Computed values

Within PBEsol, cubic NbLi [Pm-3m, no. 221] is found to have a density of 5.610 g/cm³, a mean distance to the nearest neighbour of 2.678 Å, a lattice constant a of 3.092 Å and a mean distance from the Li site to its 8 nearest neighbours of 2.678 Å.